Calculated properties

InGaZnO4 (amorphous), Zn atom (bonded to 5 O; 3.92 Å from the defect) at an O vacancy holding one H (charge -1; as H on metal; the missing O was bonded to 1 In and 3 Zn; nearest metals In at 1.4 Å, Zn at 2.2 Å, Zn at 2.4 Å, Zn at 3.0 Å and In at 3.2 Å) by DFT-r2SCAN (remark: not checked against measurements; a learned potential made the glass; metals trap two of the electrons, and in HSE06 such forms are almost never as stable as charge +1; includes a lasting rearrangement of the glass; without the cell's charged background, about 0.2 eV higher per unit of positive charge; with the core hole its sign may differ) → initial-state contribution to the Zn 1s binding energy shift from the average over Zn atoms in the defect-free film -0.04 eV, defect-induced initial-state shift in the Zn 1s binding energy of the same atom 0.12 eV